DFT (PBEsol) gives the (100) surface of tetragonal IrCu8 in I4/mmm (t_film = 7.6 Å) a calculated band gap of 0.00 eV.

N12 predicts that a Cd_Ag center in monoclinic Ag2SnSSe2 in Cm (1 in every 12 substituted) (remark: doubtful: it includes the strain energy of another functional's geometry) has a substitution energy of -0.44 eV.

r²SCAN+SOC gives the (100) surface of LaRhPdSbAs in P4/nmm (8.9 Å film) a work function of 4.13 eV.

r2SCAN meta-GGA gives Re substituting for Mo (site 2 of 3) in Hf3Nb2Mo3C4 in P3m1 (1 in 12) (remark: doubtful: the cells may differ in a second way, such as a distortion that only some of them made, so their differences needn't come from the stated change) a density of states within about 0.4 eV of the Fermi level of 0.635 states/eV per atom.

r2SCAN meta-GGA predicts that a W_Ta⁰ center in monoclinic TaW5 in C2/m (36-atom supercell) has a mean outward shift of the defect site's first shell of neighbours of -0.019 Å and a largest shift of a host atom of 0.019 Å.

SevenNet-l3i5 (machine-learned potential) predicts that tetragonal PdCoGe in P4/nmm has a volume of 14.1 Å³ per atom.

LAK gives the (10-11) surface of rhombohedral CaZrO3 in R-3 (t_film = 9.2 Å) an electron affinity of 1.40 eV.

MS-B86bl gives the (110) surface of monoclinic In2Ti2O7 in C2/m (t_film = 5.2 Å) an electron affinity of 3.75 eV.

MS2 gives a sheet of PoBiBr in P3m1 (1 layer) a hole mass (harmonic mean over directions) of 0.427 m_e.

DFT (PBEsol) predicts that a Vac_Ni⁰ center in orthorhombic CaPdNiAl5 in Imm2 (32-atom supercell) has a density of states within about 0.4 eV of the Fermi level of 0.362 states/eV per atom.

v2-sregTM gives a Ta_Hf⁰ center (site 2 of 2) in a sheet of Hf3TaSe8 (36-atom supercell) a density of states within about 0.4 eV of the Fermi level of 0.293 states/eV per atom.

r2SCAN meta-GGA predicts that the (010) surface of orthorhombic ZrSb in Cmcm (t_film = 10.4 Å) has a work function of 4.53 eV.

DD-r²SCANH predicts that Pd substituting for Sn in SnS2 in I41/amd (1 in 8) has a calculated widest gap near the Fermi level of 2.060 eV and a calculated gap between filled and empty levels of 2.060 eV. Measurements on undoped SnS2 (hexagonal, P-3m1) find a band gap of 2.3 eV.

HSE06 hybrid DFT gives monoclinic MgAlGaTe4 in C2 a volume of 32.7 Å³ per atom.

HSE06+D3(BJ) gives a Cl_S center (site 1 of 4) in trigonal Zr2TiVS8 in P-3m1 (1 in every 24 substituted) a calculated gap between filled and empty levels of 0.000 eV and a net spin moment of the cell of 4 μB.

HSE06 hybrid DFT gives a Hg_Al center in trigonal Ca3Al3Si2NbO14 in P321 (1 in every 6 substituted) a lattice constant a of 8.117 Å, a lattice constant c of 4.986 Å, a mean distance from the doped site to its 4 nearest neighbours of 2.146 Å and a change in volume per atom of 4.128 %.

r²SCAN+SOC gives the (110) surface of tetragonal Co5Pd in P4/mmm (t_film = 3.6 Å) a density of states within about 0.2 eV of the Fermi level of 0.837 states/eV per atom, a largest spin moment on one atom of 2.022 μB and a largest orbital moment on one atom, in size of 0.076 μB.

HSE06 hybrid DFT gives monoclinic Hf2Ni2SiGe3 in Pm a volume of 15.3 Å³ per atom.

DFT (PBEsol) gives the (110) surface of OsAl in Pm-3m (12.7 Å film) a surface energy of 2.76 J/m².

DFT (PBEsol) gives a (110) slab of CaScZnGa (thickness of about 7 Å, with substitution of the outermost Ca by Ba) a work function of 2.48 eV.

r2SCAN meta-GGA predicts that a Vac_Cr⁰ center in cubic MgMnCr4Se8 in F-43m (28-atom supercell) has a mean outward shift of the defect site's first shell of neighbours of 0.088 Å and a largest shift of a host atom of 0.122 Å.

MS0 predicts that hexagonal Nb2PdAl3 in P6_3/mmc has a density of states within about 0.4 eV of the Fermi level of 0.399 states/eV per atom.

r2SCAN meta-GGA gives BaOsF6 in R-3 a net moment of 0.25 μB per atom.

r²SCAN+SOC gives the (100) surface of tetragonal ZrPt2Si2 in P4/nmm (t_film = 3.9 Å) a work function of 4.19 eV.

DFT (PBEsol) gives orthorhombic Ba2HfZrF12 in C222 a transverse speed of sound in a polycrystal of 2.233 km/s and an elastic Debye temperature of 305.1 K.

r²SCAN0 predicts that tetragonal KTlTe2 in I4/mcm has a calculated widest gap near the Fermi level of 1.654 eV and a calculated gap between filled and empty levels of 1.654 eV.

vdW-DF3-opt1 gives Au substituting for Zn in MoZn6 in Fm-3m (1 in 24) (remark: doubtful: it includes the strain energy of another functional's geometry) a substitution energy of 0.36 eV.

r2SCAN meta-GGA gives tetragonal Hf2FeIr2CuGa2 in P-4m2 (remark: doubtful: it includes the strain energy of another functional's geometry) an energy of formation of -0.59 eV per atom.

r2SCAN meta-GGA gives a Pd_Pt center in tetragonal Ta5VPt2 in P-4m2 (1 in every 8 substituted) a density of states within about 0.4 eV of the Fermi level of 0.841 states/eV per atom, a spin polarisation near the Fermi level of 11.80 %, a net spin moment of the cell of 3.932 μB and a largest spin moment on one atom of 1.255 μB.

r²SCAN+SOC gives the (11-20) surface of hexagonal TaAl in P6_3/mmc (t_film = 8.7 Å) (remark: doubtful: it includes the strain energy of another functional's geometry) a surface energy of 2.29 J/m².

HSE06 hybrid DFT predicts that Ca6Zn5Sn in Immm has a volume of 26.0 Å³ per atom.

DFT-LDA predicts that a two-dimensional crystal of monoclinic InGa5Te4S2 in Cm (3 layers thick) (remark: doubtful) has an electron affinity of 4.48 eV.